{"compound": "B₄SbAsP₂", "space_group": "Pm, #6", "system": "sheared by +3% between the [010] and [001] axes", "method": "evGW0@r²SCAN", "theoretical bandgap energy [eV]": 1.02}
{"compound": "InAlPAs", "space_group": "Cm, #8", "method": "M06", "theoretical bandgap energy [eV]": 2.28}
{"compound": "3R-moly disulfide", "system": "sheared by +4.5% between the [11-20] and [0001] axes", "method": "DFT (LDA)", "theoretical bandgap energy [eV]": 0.67}
{"compound": "Na₂SeS", "space_group": "P6₃mc, #186", "system": "-0.8% biaxial strain parallel to (10-10)", "method": "GW (G0W0 from r²SCAN)", "theoretical bandgap energy [eV]": 2.75}
{"compound": "CrPt₆Cu intermetallic", "space_group": "Fm-3m, #225", "system": "at 4 GPa", "method": "DFT-PBEsol", "theoretical bandgap energy [eV]": 0.00}
{"compound": "CsKNb₂O₆ (cesium potassium niobium oxide)", "space_group": "Amm2, #38", "method": "SCAN0", "theoretical bandgap energy [eV]": 5.50}
{"compound": "Cs₃TaSe₃Te", "space_group": "Cmc2₁, #36", "system": "with the lattice vectors of Rb₃TaSe₃Te", "method": "HSE12s", "theoretical bandgap energy [eV]": 2.79}
{"compound": "4H-zinc monosulfide", "system": "sheared by +1.8% between the [0001] and [1-100] axes", "observed": "unstrained ZnS (4H, P63mc): band gap 3.85 eV", "method": "hybrid DFT (HSE06)", "theoretical bandgap energy [eV]": 3.31}
{"compound": "BNH₅Br", "space_group": "Cmc2₁, #36", "system": "with the lattice vectors of BNH₅Cl", "method": "DFT (LDA)", "theoretical bandgap energy [eV]": 4.94}
{"compound": "Sr6ZnIn", "space_group": "Cmmm", "method": "hybrid DFT (HSE06)", "theoretical bandgap energy [eV]": 0.00}
{"compound": "Cu5Zn4In", "space_group": "P4/mmm", "system": "-1.6% uniaxial strain along [110]", "method": "r²SCAN-L", "theoretical bandgap energy [eV]": 0.00}
{"compound": "C₁₀H₈BrN₃O₂", "space_group": "P2₁/m, #11", "system": "-2% biaxial strain parallel to (001)", "method": "evGW@r²SCAN", "theoretical bandgap energy [eV]": 5.52}
{"compound": "BaMn2F6", "space_group": "P-31m", "system": "spins parallel", "method": "hybrid DFT (HSE06)", "theoretical bandgap energy [eV]": 4.63}
{"compound": "disilver selenide", "space_group": "Cmcm, #63", "system": "with the lattice vectors of Ag₂S", "observed": "unstrained Ag2Se (β, orthorhombic, P212121): band gap 0.15 eV (bulk)", "method": "B1WC", "theoretical bandgap energy [eV]": 1.59}
{"compound": "Zn₂Cd₄Se₃Te₃", "space_group": "Cm, #8", "method": "hybrid DFT (HSE06)", "theoretical bandgap energy [eV]": 1.40}
{"compound": "delafossite YCuO₂", "space_group": "R-3m, #166", "system": "+1% biaxial strain parallel to (0001)", "observed": "unstrained YCuO2 (phase not stated): optical gap 3.5 eV", "method": "hybrid DFT (HSE06)", "theoretical bandgap energy [eV]": 3.95}
{"compound": "CF₃I", "space_group": "Cmce, #64", "method": "r²SCAN+rVV10", "theoretical bandgap energy [eV]": 3.73}
{"compound": "tetrafluorogermane", "space_group": "C2/c, #15", "method": "LC-ωPBE", "theoretical bandgap energy [eV]": 14.20}
{"compound": "SnZn₄Se₅ (tin zinc selenide)", "space_group": "I4/mmm, #139", "system": "at 15 GPa", "method": "DFT-PBEsol", "theoretical bandgap energy [eV]": 0.00}
{"compound": "BaSrMg2In6", "space_group": "C222", "system": "-4.5% biaxial strain in the (001) plane, other dimensions held", "method": "DFT-PBEsol", "theoretical bandgap energy [eV]": 0.00}
{"compound": "Lu5CuSe6S2", "space_group": "R3m", "method": "DFT (r2SCAN)", "theoretical bandgap energy [eV]": 1.40}
{"compound": "TiTaNb₃ intermetallic", "space_group": "Fmm2, #42", "method": "DFT (r2SCAN)", "theoretical bandgap energy [eV]": 0.00}
{"compound": "FeZn₆ intermetallic", "space_group": "Fm-3m, #225", "system": "nonmagnetic calculation", "method": "MS-B86bl", "theoretical bandgap energy [eV]": 0.00}
{"compound": "C₆H₉BrN₂Se₂", "space_group": "C2/c, #15", "method": "rVV10", "theoretical bandgap energy [eV]": 2.14}